{"compound": "Ge2PdPt3Si2", "space_group": "Pm, no. 6", "method": "PBEsol", "cell length a [Å]": 5.703, "b [Å]": 3.598, "unit-cell edge length c [Å]": 6.028}
{"compound": "Al2NP", "space_group": "P3m1, no. 156", "system": "Zn-for-Al substitution (3-fold site), 1 out of 18", "method": "PBE", "cell length a [Å]": 3.468, "unit-cell edge length c [Å]": 5.861, "average distance from the impurity site to the 3 nearest atoms [Å]": 2.271, "lattice volume change on a per-atom basis [%]": 0.072}
{"compound": "BiNi3Sn3", "space_group": "Cm, no. 8", "system": "Cu-for-Ni substitution (next to 1 Bi, 3 Ni and 6 Sn), doped with 6.67% copper", "method": "r2SCAN", "cell length a [Å]": 12.38, "b [Å]": 4.101, "unit-cell edge length c [Å]": 5.299, "average distance from the impurity site to the 10 nearest atoms [Å]": 2.726, "lattice volume change on a per-atom basis [%]": 0.566}
{"compound": "Ge2HfO8Zr", "space_group": "I-4, no. 82", "system": "Ga-for-Ge substitution (site 1 of 2), 1 out of 4", "method": "PBE", "cell length a [Å]": 4.927, "unit-cell edge length c [Å]": 10.62, "average distance from the impurity site to the 4 nearest atoms [Å]": 1.881, "lattice volume change on a per-atom basis [%]": 0.923}
{"compound": "Al2As5Ga2In", "space_group": "R3m, no. 160", "method": "PBEsol", "cell length a [Å]": 4.068, "unit-cell edge length c [Å]": 49.81}
{"compound": "BiSb5Se3Te6", "space_group": "P1, no. 1", "method": "PBE+D3(BJ)", "cell length a [Å]": 4.208, "b [Å]": 10.08, "unit-cell edge length c [Å]": 11.14}
{"compound": "beta-Co", "system": "substitutional Pt, 1 out of 27", "method": "PBEsol", "cell length a [Å]": 3.488, "average distance from the impurity site to the 12 nearest atoms [Å]": 2.515, "lattice volume change on a per-atom basis [%]": 2.027}
{"compound": "MgO3Zn2", "space_group": "P-3m1, no. 164", "system": "Al-for-Mg substitution, +3% equibiaxial strain in (0001) ∥ cubic {111}, replacing 1 in every 4", "method": "PBEsol", "cell length a [Å]": 3.102, "unit-cell edge length c [Å]": 7.251, "average distance from the impurity site to the 6 nearest atoms [Å]": 1.990, "lattice volume change on a per-atom basis [%]": 1.061}
{"compound": "Ta4NbC5", "space_group": "C2/m", "method": "r2SCAN", "remark": "doubtful: the k-mesh, or the interpolation on it, may be too coarse", "cell length a [Å]": 5.475, "b [Å]": 3.159}
{"compound": "2H-SZn", "method": "PBEsol", "cell length a [Å]": 3.785, "unit-cell edge length c [Å]": 6.212, "expt.": "a = 3.82, c = 6.26 Å (wurtzite 2H, synthetic)"}
{"compound": "As2SiZn", "space_group": "R3m, no. 160", "system": "Ga-for-Zn substitution, doped with 7.69% gallium", "method": "PBE", "cell length a [Å]": 4.014, "unit-cell edge length c [Å]": 19.45, "average distance from the impurity site to the 4 nearest atoms [Å]": 2.466, "lattice volume change on a per-atom basis [%]": 0.310}
{"compound": "O2SbTl", "space_group": "P4mm, no. 99", "system": "Zn-for-Tl substitution, -2.25% biaxial strain in the (001) plane (indexed on the ordered cell), 12.5% Zn doping", "method": "rev-vdW-DF2", "cell length a [Å]": 3.715, "unit-cell edge length c [Å]": 5.322, "average distance from the impurity site to the 4 nearest atoms [Å]": 2.084, "lattice volume change on a per-atom basis [%]": -1.381}
{"compound": "Ag2Al5", "space_group": "R-3m, no. 166", "method": "PBEsol", "cell length a [Å]": 2.872, "unit-cell edge length c [Å]": 47.77, "mass density [g/cm3]": 5.118, "mean distance to the closest neighbouring atom [Å]": 2.779, "shortest nearest-neighbor distance [Å]": 2.742}
{"compound": "Sn4P3", "space_group": "R-3m", "method": "PBEsol", "cell length a [Å]": 3.952, "unit-cell edge length c [Å]": 35.11, "expt.": "a = 3.968 Å (Bi3Se4 type, XRD)"}
{"compound": "A15 Cr3Si", "system": "As-for-Si substitution, doped with 12.5% arsenic", "method": "PBE", "cell length a [Å]": 4.521, "average distance from the impurity site to the 12 nearest atoms [Å]": 2.551, "lattice volume change on a per-atom basis [%]": 0.600}
{"compound": "ZrNb2CN2", "space_group": "I4/mmm", "method": "PBEsol", "cell length a [Å]": 3.171, "unit-cell edge length c [Å]": 13.32}